Relaxed structures from a DFT study of an SnS-type monolayer of SnSe; at +1% biaxial strain

They can include metastable forms, forms that only their symmetry keeps from distorting, and reference structures, such as a clean host or a free molecule. Many lattices were held, and may come from another functional.

A free-standing sheet (2 Se and 2 Sn atoms), relaxed in r2SCAN+rVV10:
4
Lattice="4.5261 0 0 0 4.2175 0 0 0 17" pbc="T T F"
Se 1.18 0 6.805
Sn 2.693 2.109 7.721
Sn 4.507 0 9.279
Se 1.494 2.109 10.195

A free-standing sheet (2 Se and 2 Sn atoms), relaxed in r2SCAN:
4
Lattice="4.6547 0 0 0 4.1996 0 0 0 17" pbc="T T F"
Se 1.239 0 6.809
Sn 2.752 2.1 7.752
Sn 4.653 0 9.248
Se 1.511 2.1 10.191

A free-standing sheet (2 Se and 2 Sn atoms), relaxed in PBEsol:
4
Lattice="4.2788 0 0 0 4.2796 0 0 0 17" pbc="T T F"
Se 1.042 0 6.812
Sn 2.58 2.14 7.638
Sn 4.226 0 9.362
Se 1.486 2.14 10.188

A free-standing sheet (2 Se and 2 Sn atoms), relaxed in LDA:
4
Lattice="4.2394 0 0 0 4.2401 0 0 0 17" pbc="T T F"
Se 1.021 0 6.833
Sn 2.569 2.12 7.628
Sn 4.174 0 9.372
Se 1.484 2.12 10.167
